compound; symmetry; case; method; result
orthorhombic Mo₃GaSi₅; Pnma; (102) surface; RPBE; "energy of oxygen adsorption with the revised Perdew–Burke–Ernzerhof (RPBE) functional -0.72 eV; energy of carbon adsorption with the revised Perdew–Burke–Ernzerhof (RPBE) functional 2.27 eV; RPBE adsorption energy difference E_ads(C) − E_ads(O) 3.00 eV"
monoclinic Pt₂GaAl; P2₁; (100) surface; RPBE; "energy of oxygen adsorption with the revised Perdew–Burke–Ernzerhof (RPBE) functional 0.64 eV; CO adsorption energy (RPBE) -0.97 eV; RPBE adsorption energy of O relative to that of CO 1.61 eV"
orthorhombic Y₂Ge₅; Pmmn; (112) surface, slab: large; RPBE; energy of oxygen adsorption with the revised Perdew–Burke–Ernzerhof (RPBE) functional -0.96 eV